compound, case, functional, remark, result
amorphous In-Ga-Zn oxide (In:Ga:Zn = 1:1:2), "Ga atom (neighbours O at 1.83, 1.83 and 1.85 Å; nearest metal Zn at 2.88 Å; 1.82 Å from the defect) with the most spin in its sphere at an O vacancy (charge +1; the missing O was bonded to 1 In and 2 Ga; nearest metals Ga at 1.8 Å, Ga at 1.8 Å, In at 2.3 Å, Zn at 3.1 Å and Ga at 3.4 Å)", LAK on r2SCAN geometries, a learned potential made the glass; this form is never the stable one in HSE06, s-orbital spin population in the atom's PAW sphere 0.045 electrons; atomic p spin population (PAW sphere) 0.065 electrons; local d spin magnetization in the PAW sphere 0.012 electrons
low-density a-InGaZnO₄ model with ρ = 5.24 g·cm⁻³, "H atom (neighbours Ga at 1.71 Å (which has 2 O), Ga at 1.77 Å (3 O); nearest O at 2.70 and 2.72 Å) at an O vacancy holding one H (charge 0; as H on metal; the missing O was bonded to 2 Ga and 1 Zn; nearest metals Ga at 1.7 Å, Ga at 1.8 Å, Zn at 3.1 Å, Zn at 3.4 Å and In at 3.8 Å)", DFT (r2SCAN), a learned potential made the glass; this form is never the stable one in HSE06, s-orbital spin population in the atom's PAW sphere 0.025 electrons
amorphous Ga-Zn oxide (Ga:Zn = 5:1), "O atom (neighbours Ga at 1.87 Å (which has 3 O), Ga at 1.88 Å (5 O), Ga at 1.95 Å (5 O); 2.82 Å from the defect) at an O vacancy holding one H (charge 0; as H on metal; the missing O was bonded to 3 Ga; nearest metals Ga at 1.7 Å, Ga at 1.8 Å, Ga at 2.0 Å, Ga at 3.2 Å and Ga at 3.5 Å)", HSE06 on r2SCAN geometries, a learned potential made the glass; this form is never the stable one in HSE06, s-orbital spin population in the atom's PAW sphere 0.009 electrons; atomic p spin population (PAW sphere) 0.036 electrons
amorphous In-Ga-Zn oxide (In:Ga:Zn = 2:1:1), "In atom (neighbours O at 2.11, 2.12, 2.17, 2.20 and 2.21 Å; nearest metal Ga at 3.10 Å; 4.76 Å from the defect) at an O vacancy holding one H (charge 0; as H on metal; the missing O was bonded to 1 In, 1 Ga and 1 Zn; nearest metals Zn at 2.0 Å, Ga at 2.2 Å, In at 2.2 Å, Ga at 3.0 Å and Zn at 3.5 Å)", DFT (r2SCAN), a learned potential made the glass; the structure isn't a minimum in HSE06; it may ionize in a larger cell; this form is never the stable one in HSE06, s-orbital spin population in the atom's PAW sphere 0.004 electrons; atomic p spin population (PAW sphere) 0.006 electrons; local d spin magnetization in the PAW sphere 0.005 electrons
a-In-Ga-O (cation ratio In:Ga = 1:2), "Ga atom (neighbours O at 1.84, 1.87, 1.88 and 1.89 Å; nearest metal In at 2.95 Å; 4.27 Å from the defect) at an O vacancy (charge +1; the missing O was bonded to 1 In and 2 Ga; nearest metals Ga at 1.5 Å, Ga at 1.9 Å, In at 2.4 Å, Ga at 3.5 Å and Ga at 3.5 Å)", HSE06 on r2SCAN geometries, a learned potential made the glass; this form is never the stable one in HSE06, s-orbital spin population in the atom's PAW sphere 0.006 electrons; atomic p spin population (PAW sphere) 0.007 electrons; local d spin magnetization in the PAW sphere 0.001 electrons
a-Ga-Zn-O (cation ratio Ga:Zn = 1:5), "O atom (neighbours Ga at 1.81 Å (which has 4 O), Zn at 1.93 Å (3 O), Zn at 2.00 Å (5 O); 2.7 Å from the defect) at interstitial H (charge 0; as H on metal; nearest metals Zn at 1.6 Å, Zn at 1.7 Å, Zn at 2.6 Å, Zn at 2.7 Å and Ga at 3.3 Å)", DFT (r2SCAN), a learned potential made the glass; the structure isn't a minimum in HSE06; this form is never the stable one in HSE06, s-orbital spin population in the atom's PAW sphere 0.002 electrons; atomic p spin population (PAW sphere) 0.084 electrons
"amorphous multicomponent oxide with In, Ga and Zn cations in a mole ratio of 1:2:1", "Zn atom (neighbours O at 1.87, 1.95 and 1.96 Å; nearest metal Ga at 2.98 Å; 1.88 Å from the defect) at an O vacancy (charge +1; the missing O was bonded to 2 Ga and 1 Zn; nearest metals Ga at 1.9 Å, Zn at 1.9 Å, Ga at 1.9 Å, Ga at 3.1 Å and Ga at 3.3 Å)", LAK on r2SCAN geometries, a learned potential made the glass; the structure isn't a minimum in HSE06; this form is never the stable one in HSE06, s-orbital spin population in the atom's PAW sphere 0.005 electrons; atomic p spin population (PAW sphere) 0.021 electrons; local d spin magnetization in the PAW sphere 0.016 electrons
a-In-Zn-O (cation ratio In:Zn = 1:3), "H atom (neighbours Zn at 1.72 Å (which has 4 O), Zn at 2.02 Å (4 O), Zn at 2.02 Å (4 O); nearest O at 2.13 and 2.39 Å) with the most spin in its sphere at interstitial H (charge 0; as H on metal; nearest metals Zn at 1.7 Å, Zn at 2.0 Å, Zn at 2.0 Å, Zn at 2.7 Å and Zn at 3.1 Å)", HSE06 on r2SCAN geometries, a learned potential made the glass; the structure isn't a minimum in HSE06; this form is never the stable one in HSE06, s-orbital spin population in the atom's PAW sphere 0.218 electrons
"amorphous multicomponent oxide with In, Ga and Zn cations in a mole ratio of 2:1:3", "In atom (neighbours O at 2.08, 2.10, 2.14, 2.16 and 2.16 Å; nearest metal Zn at 2.93 Å; 5.45 Å from the defect) at an O vacancy (charge +1; the missing O was bonded to 2 In and 2 Zn; nearest metals In at 1.8 Å, Zn at 1.8 Å, Zn at 2.4 Å, In at 2.4 Å and Zn at 3.7 Å)", DFT (r2SCAN), a learned potential made the glass; it may ionize in a larger cell; this form is never the stable one in HSE06, s-orbital spin population in the atom's PAW sphere 0.002 electrons; atomic p spin population (PAW sphere) 0.002 electrons; local d spin magnetization in the PAW sphere 0.001 electrons
"amorphous multicomponent oxide with In, Ga and Zn cations in a mole ratio of 1:4:1", "O atom (neighbours Ga at 1.82 Å (which has 3 O), Ga at 1.85 Å (4 O), Zn at 2.10 Å (5 O); 3.15 Å from the defect) at an O vacancy (charge +1; the missing O was bonded to 3 Ga; nearest metals Ga at 1.7 Å, Ga at 1.9 Å, Ga at 2.6 Å, Zn at 3.4 Å and Ga at 3.4 Å)", DFT (r2SCAN), a learned potential made the glass; this form is never the stable one in HSE06, s-orbital spin population in the atom's PAW sphere 0.002 electrons; atomic p spin population (PAW sphere) 0.069 electrons
amorphous Ga₂O₃ (a-Ga₂O₃), "O atom (neighbours Ga at 1.84 Å (which has 4 O), Ga at 1.95 Å (4 O), Ga at 2.06 Å (5 O); 3.09 Å from the defect) at an O vacancy holding one H (charge 0; as H on metal; the missing O was bonded to 3 Ga; nearest metals Ga at 1.6 Å, Ga at 2.0 Å, Ga at 2.1 Å, Ga at 3.3 Å and Ga at 3.4 Å)", DFT (r2SCAN), a learned potential made the glass; this form is never the stable one in HSE06, s-orbital spin population in the atom's PAW sphere 0.006 electrons; atomic p spin population (PAW sphere) 0.038 electrons
amorphous In-Zn oxide (In:Zn = 5:1), "In atom (neighbours O at 2.03, 2.08, 2.13, 2.19 and 2.29 Å; nearest metal In at 3.03 Å; 4.98 Å from the defect) at an O vacancy holding one H (charge 0; as H on metal; the missing O was bonded to 3 In and 1 Zn; nearest metals Zn at 2.1 Å, In at 2.1 Å, In at 2.2 Å, In at 2.4 Å and In at 3.4 Å)", HSE06 on r2SCAN geometries, a learned potential made the glass; it may ionize in a larger cell; this form is never the stable one in HSE06, s-orbital spin population in the atom's PAW sphere 0.001 electrons; atomic p spin population (PAW sphere) 0.002 electrons; local d spin magnetization in the PAW sphere 0.003 electrons
"amorphous multicomponent oxide with In, Ga and Zn cations in a mole ratio of 5:1:6", "Zn atom (neighbours O at 1.98, 2.02 and 2.05 Å; H at 1.89 Å; nearest metal Zn at 2.82 Å; 1.89 Å from the defect) at an O vacancy holding two H (charge +1; as two H on metals; the missing O was bonded to 4 Zn; nearest metals Zn at 1.8 Å, Zn at 1.9 Å, Zn at 1.9 Å, Zn at 2.1 Å and Ga at 3.5 Å)", HSE06 on r2SCAN geometries, a learned potential made the glass; the structure isn't a minimum in HSE06; this form is never the stable one in HSE06, s-orbital spin population in the atom's PAW sphere -0.002 electrons; atomic p spin population (PAW sphere) 0.010 electrons; local d spin magnetization in the PAW sphere 0.016 electrons
amorphous In-Ga-Zn oxide (In:Ga:Zn = 1:1:4), "O atom (neighbours Zn at 1.91 Å (which has 4 O), Zn at 1.96 Å (4 O), In at 2.05 Å (3 O); 3.22 Å from the defect) at an O vacancy (charge +1; the missing O was bonded to 1 In and 2 Zn; nearest metals Zn at 1.8 Å, In at 1.9 Å, Zn at 1.9 Å, Zn at 2.9 Å and In at 3.0 Å)", HSE06 on r2SCAN geometries, a learned potential made the glass; this form is never the stable one in HSE06, s-orbital spin population in the atom's PAW sphere 0.003 electrons; atomic p spin population (PAW sphere) 0.085 electrons
a-In-Ga-O (cation ratio In:Ga = 2:1), "Ga atom (neighbours O at 1.82, 1.84, 1.84 and 1.88 Å; nearest metal In at 3.05 Å; 4.82 Å from the defect) at an O vacancy (charge +1; the missing O was bonded to 2 In and 2 Ga; nearest metals Ga at 1.8 Å, Ga at 1.9 Å, In at 2.6 Å, In at 2.9 Å and Ga at 3.4 Å)", HSE06 on r2SCAN geometries, a learned potential made the glass; this form is never the stable one in HSE06, s-orbital spin population in the atom's PAW sphere 0.004 electrons; atomic p spin population (PAW sphere) 0.005 electrons; local d spin magnetization in the PAW sphere 0.001 electrons
"amorphous multicomponent oxide with In, Ga and Zn cations in a mole ratio of 1:3:2", "Zn atom (neighbours O at 1.89, 1.90, 1.97 and 2.08 Å; nearest metal Ga at 2.80 Å; 2.67 Å from the defect) at interstitial H (charge 0; as H on metal; nearest metals Zn at 1.9 Å, Zn at 2.5 Å, Ga at 2.5 Å, Zn at 2.7 Å and Ga at 3.0 Å)", DFT (r2SCAN), a learned potential made the glass; the structure isn't a minimum in HSE06; this form is never the stable one in HSE06, s-orbital spin population in the atom's PAW sphere -0.002 electrons; atomic p spin population (PAW sphere) -0.001 electrons; local d spin magnetization in the PAW sphere 0.004 electrons
"amorphous multicomponent oxide with In, Ga and Zn cations in a mole ratio of 3:2:1", "In atom (neighbours O at 2.04, 2.05, 2.05 and 2.12 Å; nearest metal Ga at 3.28 Å; 2.5 Å from the defect) at an O vacancy (charge +1; the missing O was bonded to 3 In and 1 Ga; nearest metals In at 1.9 Å, In at 2.3 Å, In at 2.5 Å, Ga at 2.8 Å and In at 3.8 Å)", DFT (r2SCAN), a learned potential made the glass; it may ionize in a larger cell; this form is never the stable one in HSE06, s-orbital spin population in the atom's PAW sphere 0.008 electrons; atomic p spin population (PAW sphere) 0.002 electrons; local d spin magnetization in the PAW sphere 0.003 electrons
amorphous In-Ga-Zn oxide (In:Ga:Zn = 1:3:6), "O atom (neighbours Ga at 1.83 Å (which has 3 O), Ga at 2.04 Å (5 O), In at 2.17 Å (5 O), Zn at 2.39 Å (5 O); 3.08 Å from the defect) at an O vacancy (charge +1; the missing O was bonded to 2 Ga and 1 Zn; nearest metals Ga at 1.7 Å, Ga at 1.8 Å, Zn at 2.6 Å, Zn at 3.2 Å and Ga at 3.3 Å)", DFT (r2SCAN), a learned potential made the glass; this form is never the stable one in HSE06, s-orbital spin population in the atom's PAW sphere 0.002 electrons; atomic p spin population (PAW sphere) 0.066 electrons
"amorphous multicomponent oxide with In, Ga and Zn cations in a mole ratio of 2:1:2", "In atom (neighbours O at 1.99, 2.02, 2.10 and 2.10 Å; nearest metal Zn at 3.17 Å; 3.18 Å from the defect) at interstitial H (charge 0; as H on metal; nearest metals Zn at 1.7 Å, Zn at 2.8 Å, Ga at 2.9 Å, In at 3.2 Å and In at 3.3 Å)", LAK on r2SCAN geometries, a learned potential made the glass; the structure isn't a minimum in HSE06; this form is never the stable one in HSE06, s-orbital spin population in the atom's PAW sphere -0.001 electrons; atomic p spin population (PAW sphere) -0.001 electrons; local d spin magnetization in the PAW sphere 0.000 electrons
a-Ga-Zn-O (cation ratio Ga:Zn = 2:1), "Ga atom (neighbours O at 1.82, 1.83 and 1.87 Å; H at 1.71 Å; nearest metal Ga at 2.82 Å; 1.68 Å from the defect) at an O vacancy holding one H (charge 0; as H on metal; the missing O was bonded to 3 Ga; nearest metals Ga at 1.7 Å, Ga at 1.9 Å, Ga at 2.2 Å, Zn at 3.1 Å and Ga at 3.1 Å)", LAK on r2SCAN geometries, a learned potential made the glass; this form is never the stable one in HSE06, s-orbital spin population in the atom's PAW sphere 0.002 electrons; atomic p spin population (PAW sphere) 0.012 electrons; local d spin magnetization in the PAW sphere 0.018 electrons
a-In-Zn-O (cation ratio In:Zn = 1:2), "Zn atom (neighbours O at 1.90, 1.92 and 1.95 Å; H at 1.78 Å; nearest metal Zn at 2.76 Å; 1.78 Å from the defect) at interstitial H (charge 0; as H on metal; nearest metals Zn at 1.7 Å, Zn at 1.8 Å, In at 2.8 Å, Zn at 2.9 Å and Zn at 3.3 Å)", HSE06 on r2SCAN geometries, a learned potential made the glass; the structure isn't a minimum in HSE06; this form is never the stable one in HSE06, s-orbital spin population in the atom's PAW sphere -0.007 electrons; atomic p spin population (PAW sphere) 0.012 electrons; local d spin magnetization in the PAW sphere 0.040 electrons
a-In-Ga-O (cation ratio In:Ga = 1:5), "Ga atom (neighbours O at 1.83, 1.84 and 1.93 Å; H at 1.63 Å; nearest metal In at 2.93 Å; 1.63 Å from the defect) at an O vacancy holding one H (charge 0; as H on metal; the missing O was bonded to 1 In and 2 Ga; nearest metals In at 1.9 Å, Ga at 2.0 Å, Ga at 2.3 Å, Ga at 3.2 Å and Ga at 3.6 Å)", HSE06 on r2SCAN geometries, a learned potential made the glass; this form is never the stable one in HSE06, s-orbital spin population in the atom's PAW sphere 0.026 electrons; atomic p spin population (PAW sphere) 0.041 electrons; local d spin magnetization in the PAW sphere 0.007 electrons
a-In-Ga-O (cation ratio In:Ga = 1:1), "O atom (neighbours Ga at 1.87 Å (which has 3 O), Ga at 1.94 Å (5 O), In at 2.27 Å (5 O); 3.38 Å from the defect) at an O vacancy (charge +1; the missing O was bonded to 1 In and 2 Ga; nearest metals Ga at 1.9 Å, Ga at 2.0 Å, In at 2.5 Å, In at 2.9 Å and Ga at 3.2 Å)", LAK on r2SCAN geometries, a learned potential made the glass; it may ionize in a larger cell; this form is never the stable one in HSE06, s-orbital spin population in the atom's PAW sphere 0.005 electrons; atomic p spin population (PAW sphere) 0.062 electrons
a-Ga-Zn-O (cation ratio Ga:Zn = 1:2), "O atom (neighbours Ga at 1.83 Å (which has 4 O), Ga at 1.94 Å (5 O), Zn at 2.05 Å (5 O); H at 2.29 Å; 2.29 Å from the defect) at interstitial H (charge 0; as H on metal; nearest metals Zn at 1.7 Å, Ga at 1.9 Å, Ga at 2.7 Å, Zn at 2.9 Å and Ga at 2.9 Å)", HSE06 on r2SCAN geometries, a learned potential made the glass; the structure isn't a minimum in HSE06; this form is never the stable one in HSE06, s-orbital spin population in the atom's PAW sphere 0.004 electrons; atomic p spin population (PAW sphere) 0.104 electrons